Task: estimate the LDA on r2SCAN+rVV10 geometries result for an m-Hf0.5Zr0.5O2 (111) slab in vacuum (P21/c, 2 cation layers) (alternating Hf/Zr layers, 4 substitution(s) of 2 F for one O per 49 Å² cell on each side) (remark: not checked against measurements; it may have no barrier to the lower form; only metastable).
Answer: surface energy γ (mean of both faces, relative to the crystal and free HF and H2O at 0 K) -0.83 J/m^2, relative energy ΔE with the bulk m-phase (P21/c) and isolated HF and H2O at 0 K as reference states -631.9 meV per cation, surface reaction energy for HF on the bare film, per O swapped for 2 F with H2O eliminated (negative if downhill) -1.819 eV and magnitude of the vacuum-level offset between the two faces 0.03 eV

Q: What does one-shot HSE06 on r2SCAN+rVV10 orbitals and geometries give for a vacuum-separated HfO2 (110) slab containing 6 cation planes and constructed from the tetragonal structure (space group P42/nmc) (orientation given for a 3.6 × 3.6 × 5.2 Å bulk cell, each surface carrying 1 adsorbed HF per 26 Å²) (remark: not checked against measurements; it may have no barrier to the lower form; only metastable)?
A: The surface energy γ (mean of both faces, relative to the crystal and free HF at 0 K) is 0.51 J/m^2 and the formation energy relative to monoclinic P21/c bulk and gas-phase HF at 0 K is 292.0 meV per cation.

Task: estimate the PBEsol on r2SCAN+rVV10 geometries result for an isolated AlN(10-10) slab of 8 cation planes built from the P6_3mc wurtzite phase (pristine surface) (remark: not checked against measurements).
Answer: surface energy γ (mean of both faces) 2.35 J/m^2, total energy minus that of bulk wurtzite (B4, P63mc) 283.1 meV per cation and magnitude of the vacuum-level offset between the two faces 0.00 eV

Q: What does PBEsol on r2SCAN+rVV10 geometries give for a free-standing (010) film of 6 cation layers cut from polar orthorhombic (Pca21) ZrO2 (polar axis c, with 2 HF taken up on each face per 27 Å² cell) (remark: not checked against measurements)?
A: The surface energy γ (mean of both faces, relative to the crystal and free HF at 0 K) is -0.76 J/m^2, the formation energy relative to monoclinic P21/c bulk and gas-phase HF at 0 K is -160.4 meV per cation, the bulk energy of the parent phase with respect to monoclinic P21/c bulk is 52.3 meV per cation and the ΔE_ads per HF vs. the bare slab (exothermic if negative) is -2.068 eV.

As measured, Ta (Im-3m) has a mean surface energy of 2.5 J/m² (solid at melting point).
Task: estimate the r2SCAN+rVV10 on rescaled PBEsol geometries result for the (750) surface of Ta [Im-3m] (unreconstructed, vicinal to (110)) (remark: not checked against measurements).
Answer: surface energy γ 2.93 J/m^2

Task: estimate the one-shot HSE06 on r2SCAN+rVV10 orbitals and geometries result for a freestanding (001) film of orthorhombic TiO2 (brookite, space group Pbca) with a thickness of 6 cation layers (orientation given for a 9.2 × 5.4 × 5.1 Å bulk cell, each surface carrying 1 adsorbed H2O per 50 Å²) (remark: the same calculation in r2SCAN+rVV10 missed its lab check).
Answer: surface energy γ (mean of both faces, relative to the crystal and free H2O at 0 K) 0.67 J/m^2 and ΔE_ads per H2O vs. the bare slab (exothermic if negative) -0.862 eV

Task: estimate the rev-vdW-DF2 result for the (110) Al3Nb surface [I4/mmm, tetragonal] (outer planes as cut: AlNb/Al2/AlNb/Al2 at depths of 0.0/1.4/2.7/4.1 Å, axes: 3.8 × 3.8 × 8.6 Å) (remark: not checked against measurements).
Answer: surface energy γ (at mid-range chemical potentials) 2.71 J/m^2, surface energy γ (Al-poor limit) 2.54 J/m^2 and surface energy γ (Al-rich limit) 2.88 J/m^2

Q: What does RPBE//rev-vdW-DF2 give for the (100) surface of IrSi [Pnma] (outer planes as cut: Si/Si/Ir2/Si at depths of 0.0/0.7/1.8/2.8 Å, axes: 5.6 × 3.3 × 6.3 Å) (remark: not checked against measurements)?
A: The surface energy γ (at mid-range chemical potentials) is 2.16 J/m^2.

Q: What does RPBE on rescaled PBEsol geometries give for the (01-14) Ru surface [P6_3/mmc, hexagonal] (vicinal to (0001), no surface reconstruction) (remark: not checked against measurements)?
A: The surface energy γ is 2.77 J/m^2.

Q: What does r2SCAN+rVV10//rev-vdW-DF2 give for the (100) surface of Mo3Al [Pm-3n] (outer planes as cut: AlMo2/Mo/AlMo2/Mo at depths of 0.0/1.2/2.5/3.7 Å) (remark: not checked against measurements)?
A: The surface energy γ (at mid-range chemical potentials) is 3.10 J/m^2.

Q: What does r2SCAN+rVV10 on rescaled PBEsol geometries give for the (112) surface of Rh [Fm-3m] (unreconstructed, vicinal to (111)) (remark: not checked against measurements)?
A: The surface energy γ is 2.98 J/m^2.

Task: estimate the PBEsol on r2SCAN+rVV10 geometries result for the 6-cation-layer free-standing (100) slab of C2/m θ-Al2O3 (orientation given in the axes of a 11.8 × 2.9 × 5.6 Å cell, both faces clean) (remark: not checked against measurements).
Answer: surface energy γ (mean of both faces) 0.73 J/m^2, energy relative to the bulk α (corundum, R-3c) phase 218.4 meV per cation, energy of the crystal that it was cut from relative to the bulk α (corundum, R-3c) phase 94.7 meV per cation and magnitude of the vacuum-level offset between the two faces 0.00 eV